DFT results

formula & symmetry & theory & remark & bulk over shear modulus & longitudinal sound speed [km/s] & transverse sound speed [km/s] & mean sound speed [km/s] & Debye temperature [K] & minimum lattice thermal conductivity [W/(m K)] \\
\hline
monoclinic Al₈CuRh₂ & C2/m & DFT (r2SCAN) & metallic, and in good metals electrons carry most of the heat & 2.78 & 6.27 & 3.09 & 3.47 & 420 & 1.1 \\
cubic Sn₃MnBa₄O₁₂ & Im3̄m & r2SCAN+U & - & 1.50 & 6.54 & 3.88 & 4.30 & 537 & 1.4 \\
tetragonal Pd₅CaP & P4/mmm & DFT (r2SCAN) & metallic, and in good metals electrons carry most of the heat & 2.77 & 4.76 & 2.35 & 2.64 & 311 & 0.83 \\
tetragonal ordered W₀.₅Mo₀.₅Cr & P4/mmm & DFT (r2SCAN) & metallic, and in good metals electrons carry most of the heat & 1.99 & 6.13 & 3.36 & 3.75 & 468 & 1.3 \\
tetragonal ordered LaAg₂In₀.₅Al₁.₅ & P4̄m2 & DFT (r2SCAN) & metallic, and in good metals electrons carry most of the heat & 2.58 & 4.21 & 2.13 & 2.39 & 253 & 0.60 \\
Mg4IrPt2 & R-3m & DFT (r2SCAN) & metallic, and in good metals electrons carry most of the heat & 2.49 & 4.18 & 2.14 & 2.39 & 276 & 0.71 \\
tetragonal MgLa₄Ca & P4/mmm & DFT (r2SCAN) & metallic, and in good metals electrons carry most of the heat & 1.65 & 3.02 & 1.75 & 1.94 & 174 & 0.33 \\
orthorhombic Al₅MgSc₂ & Amm2 & DFT (r2SCAN) & metallic, and in good metals electrons carry most of the heat & 1.44 & 7.40 & 4.44 & 4.92 & 560 & 1.3 \\